{"formula": "Rh5Ge2Si", "sg": "Pbam, no. 55", "case": "(100) surface plane, film thickness 5.4 Å", "xc": "rev-vdW-DF2", "remark": "doubtful: it includes the strain energy of another functional's geometry", "γ_surf [J m-2]": 1.82}
{"formula": "ordered Hf0.5Ti0.5SSe", "sg": "P2/m, no. 10", "case": "neutral vacant Se site (Va_{Se}), relative to the pure elements, supercell of 24 atoms", "xc": "DFT (LDA)", "remark": "doubtful: it includes the strain energy of another functional's geometry", "ΔEf [eV]": 2.57}
{"formula": "Ge3C2", "sg": "Imm2", "case": "(110) surface, 8.1 Å film", "xc": "r2SCAN+SOC", "ionisation energy [eV]": 4.79}
{"formula": "LaY3Au2", "sg": "P4/mmm, no. 123", "xc": "DFT-PBEsol", "incompressibility [GPa]": 54}